Within DFT-HSE06, the neutral point defect V_Mg (site 2 of 2) in Mg2Cd3ZnTe6 (magnesium cadmium zinc telluride) in Cm, No. 8 (36-atom supercell, referenced to the pure elements) (remark: doubtful: it includes the strain energy of another functional's geometry) is found to have a formation energy E_f of 4.6 eV.

Within DFT-PBEsol, the (1 1 0) surface plane of Zr-Mo-Cu compound Zr2MoCu in P4/mmm, No. 123 (thickness t = 4.7 Å) is found to have a surface formation energy of 1.9 J/m².

The point defect Na_Cu in L12 AuCu3 (1 out of 24) was studied in HISS, where its electronic DOS in a window of about ±0.4 eV centered on the Fermi energy equals 0.225 states/eV per atom.

Within DFT-r2SCAN, the (1 0 0) surface plane of W-Ru-Ni compound WRuNi2 in I4/mmm, No. 139 (thickness t = 7.3 Å) is found to have a surface formation energy of 2.9 J/m².

Within DFT-r2SCAN, K2NH5 in Cm, No. 8 is found to have a calculated energy gap of 4.0 eV.

Within vdW-DF-cx, a neutral P vacancy (site 2 of 4) in Hf3ZrP4 in P3m1 (32-atom cell) is found to have an electronic DOS in a window of about ±0.4 eV centered on the Fermi energy of 0.343 states/eV per atom.

Within optPBE-vdW, the point defect Sb_Ge (next to 2 Ge and 2 Sn) in Sn3Ge5C2 in Imm2, No. 44 (1 out of 25) is found to have an electronic DOS in a window of about ±0.4 eV centered on the Fermi energy of 0.205 states/eV per atom.

Within DFT-r2SCAN, Co substituting for Fe (site 1 of 2) in α-FeMoO4 in C2/m (1 in 4) is found to have an a-axis length of 9.631 Å, a unit cell dimension b of 8.824 Å, a c lattice constant of 7.648 Å, an average distance from the dopant site to its 6 nearest neighbors of 2.064 Å and a per-atom volume change ΔV/V0 of -0.339 %.

The neutral point defect V_Fe in Fe-Ga-Al compound Fe2GaAl in Fm-3m, No. 225 (32 atoms per supercell) was studied in DFT-PBEsol, where its average nearest-neighbor outward relaxation at the defect site equals -0.053 Å and its maximum change in position of a host atom equals 0.078 Å.

Hf substituting for Ti (site 1 of 2) in Ti4SnC2Se in P-6m2 (1 in 16) was studied in TASK, where its electronic DOS in a window of about ±0.4 eV centered on the Fermi energy equals 0.399 states/eV per atom.

Within PBEsol+DMFT, Ti2CrCoPt2Al2 in P-4m2, No. 115 is found to have a highest long-lived on-site d-electron moment in the paramagnetic (PM) phase of 0.797 Bohr magnetons and a max. d-shell μ_inst of 1.906 Bohr magnetons.

Within DFT-PBEsol, Ca2AlSi (calcium aluminum silicide) in Amm2, No. 38 is found to have a transverse elastic wave velocity in the polycrystal of 3.889 km s⁻¹ and a θD from elastic constants of 436.2 K.

Within DFT-r2SCAN, the Ta-Nb-Fe compound Ta4NbFe in C2/m, No. 12 is found to have a mean interatomic distance between tantalum and its 8 nearest neighbouring atoms of 2.816 Å and a mean interatomic distance between niobium and its 8 nearest neighbouring atoms of 2.784 Å.

Within MACE-MPA-0 (machine-learned potential), Mg2GePbP4 in I-4, No. 82 is found to have a bulk elastic modulus of 64 GPa.

Within DFT-r2SCAN, the point defect Sc_W in WTi2O6 (tungsten titanium oxide) in C222, No. 21 (1 out of 4) is found to have an a-axis length of 5.684 Å, a unit cell dimension b of 10.16 Å, a c lattice constant of 6.503 Å, an average distance from the dopant site to its 4 nearest neighbors of 1.968 Å and a per-atom volume change ΔV/V0 of -0.020 %.

The (1 1 0) surface plane of Ba-Mg-La compound Ba3Mg4La in P4/mmm, No. 123 (thickness t = 14.6 Å) was studied in DFT-HSE06 (remark: doubtful: it includes the strain energy of another functional's geometry), where its surface formation energy equals 0.5 J/m².

Within DFT-r2SCAN, a neutral O interstitial in MgHf4In5 in P4/mmm (40-atom cell, from the pure elements) is found to have a formation energy E_f of -3.9 eV.

The (11-20) surface plane of YAuSi (yttrium gold silicide) in P6_3mc, No. 186 (thickness t = 6.4 Å) was studied in DFT-HSE06 (remark: doubtful), where its electronic DOS in a window of about ±0.2 eV centered on the Fermi energy equals 0.250 states/eV per atom.

Within DFT-r2SCAN, a neutral Li interstitial in Rb2AuCl in R-3m (28-atom cell, from the pure elements) (remark: doubtful) is found to have a formation energy E_f of 0.3 eV.

Within HISS, the (1 0 0) surface plane of RbLiBr2 (rubidium lithium bromide) in Immm, No. 71 (thickness t = 6.4 Å) is found to have a CBM depth below vacuum of 1.7 eV.

Within DFT-HSE06, the (1 1 0) surface plane of La-Pt-Au compound La8PtAu2 in C2/m, No. 12 (thickness t = 10.0 Å) is found to have an electronic DOS in a window of about ±0.2 eV centered on the Fermi energy of 1.054 states/eV per atom.

The (110) surface of half-Heusler ZrNiGe in F-43m (4.1 Å film) was studied in DFT-HSE06, where its ionization potential (IP) equals 4.1 eV.

Within PET-OMat-S (machine-learned potential), the Ta-Cr compound TaCr5 in Cmmm, No. 65 is found to have a formation energy of 0.1 eV atom⁻¹.

The point defect As_Se (site 1 of 2) in Ta2WSe2Te4 in P3m1, No. 156 (1 out of 8) was studied in DFT-HSE06 (remark: doubtful: it includes the strain energy of another functional's geometry), where its substitution energy equals 1.1 eV.